Simulation summary

Compound; Space group; Case; Method; Remark; E_form [eV]
ZrTi2C3; P-3m1, No. 164; neutral Zr vacancy, supercell size: 24 atoms, reference: pure elements; r2SCAN+SOC; doubtful: it includes the strain energy of another functional's geometry; 8.96
Mg2Sn2As3; R3m; neutral Mg-on-Sn antisite (6-fold site), 28-atom cell, from the pure elements; PET-MAD-S 1.6 (machine-learned potential); -; -1.25